Computed values

hybrid DFT (HSE06) run on wurtzite GaN (P63mc), Sc on Ga's site next to interstitial N, charge 0, spin 1/2, about C1 symmetry, nucleus: Ga with 4 N at 1.91 to 1.95 Å, 2.54 Å from the atom with the most spin (remark: the isotropic part lacks core polarization) finished: ⁶⁹Ga principal hyperfine coupling constant (smallest in magnitude) = 154 MHz, gallium-69 hyperfine parameter along the principal axis of second-strongest coupling = 156 MHz, ⁶⁹Ga principal hyperfine coupling constant (largest in magnitude) = 210 MHz
hybrid DFT (HSE06) run on beta-Ga2O3, lithium-calcium pair (Li_Ga–Ca_Ga), charge -2, spin 1/2, on the Ga site with 4 O at a mean 1.84 Å and the Ga site with 6 O at a mean 2.00 Å, about C1 symmetry, nucleus: Ga with 6 O at 1.84 to 2.12 Å, 4.14 Å from the atom with the most spin (remark: the isotropic part lacks core polarization) finished: ⁶⁹Ga principal hyperfine coupling constant (smallest in magnitude) = -5.56 MHz, gallium-69 hyperfine parameter along the principal axis of second-strongest coupling = -6.92 MHz, ⁶⁹Ga principal hyperfine coupling constant (largest in magnitude) = -7.44 MHz